Simulation summary

Ba2 In2 Mg15 in R-3m, #166 by r2SCAN → atomic volume 26.2 A^3/atom
RaSrEuSbO6 in C2/c by r2SCAN → magnetic moment per atom 0.60 μ_B/atom